When MoNAs [Cmc21] is calculated with PBEsol, the θ_D from the mean sound velocity is 554.6 K.

When In₃BAs₃Sb [#6] is calculated with PET-MAD-S 1.6 (machine-learned potential), the θ_D from the mean sound velocity is 237.8 K.

We ran PBEsol on V₃CN₂ [#71] and found that its θ_D from the mean sound velocity is 883.8 K.

We ran PBEsol on B₇N₅P₂ [#119] and found that its θ_D from the mean sound velocity is 1504 K.

When Sr2MgZn [P4/mmm] is calculated with HISS, the θ_D from the mean sound velocity is 208.8 K.

When CaAlYZn intermetallic [#99] is calculated with PBEsol, the θ_D from the mean sound velocity is 327.1 K.

We ran r2SCAN on Sc₂Y intermetallic [#139] and found that its θ_D from the mean sound velocity is 201.3 K.

We ran PBEsol on the calcium nickel silicide CaNi₂Si [#166] and found that its θ_D from the mean sound velocity is 387.9 K.

When ordered AgGa₀.₅Al₀.₅Se₂ [#82] is calculated with PBEsol, the θ_D from the mean sound velocity is 213.3 K.

We ran PBEsol on Ag3SF [R3] and found that its θ_D from the mean sound velocity is 180.1 K.

We ran PET-OMAD-S (machine-learned potential) on HfSi [Cmcm] and found that its θ_D from the mean sound velocity is 361.1 K.

When the sodium yttrium indium oxide Na₂YInO₄ [#10] is calculated with HSE06, the θ_D from the mean sound velocity is 475.9 K.

We ran PBEsol on the indium silver antimonide InAg₂Sb [#166] and found that its θ_D from the mean sound velocity is 109.8 K.

When InAl₂NSb₂ [#44] is calculated with PBEsol, the θ_D from the mean sound velocity is 289.7 K.

When Y₂TiNiCu₂Al₃ [#38] is calculated with PBEsol, the θ_D from the mean sound velocity is 307.7 K.

We ran PBEsol on Sr3AsClBr2 [P4/mmm] and found that its θ_D from the mean sound velocity is 239.9 K.

We ran PBEsol on the cesium scandium selenide CsScSe₂ [#164] and found that its θ_D from the mean sound velocity is 240.2 K.

When ordered Rb₀.₅Na₀.₅MgP [#99] is calculated with PBEsol, the θ_D from the mean sound velocity is 288.4 K.

When Hg3Zn5S7Se [P3m1] is calculated with PBEsol, the θ_D from the mean sound velocity is 242.8 K.

We ran PBEsol on Be3CdZn3S7 [R3m] and found that its θ_D from the mean sound velocity is 402.8 K.

We ran PBEsol on Sc₂SbS [#166] and found that its θ_D from the mean sound velocity is 386.6 K.

When LaYMn₂Os₂P₄ [#21] is calculated with PBEsol, the θ_D from the mean sound velocity is 430.1 K.

When CsLi₂Bi intermetallic [#59] is calculated with PBEsol, the θ_D from the mean sound velocity is 148.4 K.

We ran HSE06 on Zr₆PtBi₂ intermetallic [#189] and found that its θ_D from the mean sound velocity is 306.7 K.